[r2SCAN+rVV10] K-substituted Pbca HfO2 (antipolar orthorhombic), K/(all cations) = 6.25%, compensating O vacancy site fraction = 4.69%, relaxed lattice parameters and positions (zero stress), one Hf30K2O61 SQS, no configurational averaging: mean Bader charge of K = 0.81 e, mean Bader charge of Hf = 2.72 e, mean Bader charge of O = -1.36 e